monoclinic Ba₂La₂O₅ (space group P2₁/c) was studied in PBEsol (remark: doubtful), where its effective mass of electrons equals 0.98 m0.
hexagonal Na₃Sr₃Sb₂Bi (space group P6̄2m) was studied in optB88-vdW, where its effective mass of electrons equals 0.09 m0.
tetragonal Zr₂Pd₂InAs (space group I4̄2d) was studied in mBEEF (remark: doubtful), where its effective mass of electrons equals 0.53 m0.
monoclinic Mg₂PbGeO₄ (space group Cm) was studied in PBEsol, where its effective mass of electrons equals 1.36 m0.
Within rMS-RPBEl, VCoGe (space group F-43m) is found to have an effective mass of electrons of 0.44 m0.
Within LAK, monoclinic C₅FeO₅ (space group C2/c) is found to have an effective mass of electrons of 3.59 m0.
cubic ZnTe (space group F4̄3m) was studied in GLLB-SC, where its effective mass of electrons equals 0.09 m0. Measurements on it find an electron mass of 0.12 m_e (weighted average over directions).
Within rVV10, C6H22N2O6P2 (space group P21/c) is found to have an effective mass of electrons of 1.42 m0.
Within r2SCAN, cubic Rb₂MgCaF₆ (space group Fm3̄m) is found to have an effective mass of electrons of 0.48 m0.
Within PBEsol, rhombohedral AgBC₄PN₃ (space group R3m) (+1.2% uniaxial strain along [11-20]) (remark: doubtful) is found to have an effective mass of electrons of 3.17 m0.
Within LAK, monoclinic GaBr₂ (space group C2/m) is found to have an effective mass of electrons of 0.42 m0.
Within LDA, C9H3Cl2NO2S (space group C2/c) (at 4.5 GPa) is found to have an effective mass of electrons of 4.18 m0.
SnAsS3 (space group C2/m) was studied in LDA, where its effective mass of electrons equals 0.22 m0.
α-PbO (space group P4/nmm) (+1% uniaxial strain along [100]) was studied in rVV10, where its effective mass of electrons equals 0.30 m0.
ilmenite-type CaSnO₃ (+0.75% shear strain between [0001] and [1-100]) was studied in PBEsol, where its effective mass of electrons equals 0.37 m0.
monoclinic CsTlIn₂ICl₃ (space group Pm) was studied in PBEsol, where its effective mass of electrons equals 0.52 m0.
Within PBEsol, tetragonal AuAlGeSe₄ (space group I4̄) is found to have an effective mass of electrons of 0.11 m0.
monoclinic Cs₃K₃H₄F₂ (space group C2) was studied in r2SCAN (remark: doubtful), where its effective mass of electrons equals 0.81 m0.
monoclinic InGaAl₄Se₆ (space group Cm) was studied in r²SCAN+D3(BJ) (remark: doubtful), where its effective mass of electrons equals 0.33 m0.
Within r2SCAN, monoclinic BaSrLaBiO₆ (space group Cm) (on the lattice of BaSrLaTaO6) is found to have an effective mass of electrons of 0.49 m0.
Within r2SCAN, tetragonal AgMnZnAsTe₄ (space group I4̄) (remark: doubtful) is found to have an effective mass of electrons of 0.48 m0.
monoclinic Y₃Sc₃In₂N₈ (space group P2/m) was studied in LAK, where its effective mass of electrons equals 0.35 m0.
GeH3Cl (space group Cmc21) was studied in LDA, where its effective mass of electrons equals 0.42 m0.
Within mBJ, rhombohedral SrLa₂PbO₆ (space group R3̄) is found to have an effective mass of electrons of 0.86 m0.
monoclinic C₄HN₅ (space group P2₁/c) (+2.4% biaxial strain in the (010) plane) was studied in r²SCAN+rVV10, where its effective mass of electrons equals 2.84 m0.
Within PBEsol, rhombohedral YGaCl₆ (space group R3̄) is found to have an effective mass of electrons of 0.99 m0.
Within r2SCAN, triclinic K₂H₄CoS₂O₁₀ (space group P1̄) (remark: doubtful) is found to have an effective mass of electrons of 7.05 m0.
Within PBEsol, rhombohedral perovskite KNbO₃ (+2.25% shear strain between [11-20] and [1-100]) is found to have an effective mass of electrons of 0.57 m0.
Within LDA, trigonal In₅Ga₃S₈ (space group P3m1) is found to have an effective mass of electrons of 0.15 m0.
Within r²SCAN+SOC, orthorhombic SnPb₂TeO₄Br₂ (space group Amm2) (-1.2% biaxial strain in the (100) plane) is found to have an effective mass of electrons of 0.35 m0.
Within LDA, rhombohedral In₄AlP₂As₃ (space group R3m) (remark: doubtful: the gap is so narrow that the bands may be inverted) is found to have an effective mass of electrons of 0.03 m0.
Li2MgZnF6 (space group P4/mmm) was studied in r²SCAN+D3(BJ), where its effective mass of electrons equals 0.62 m0.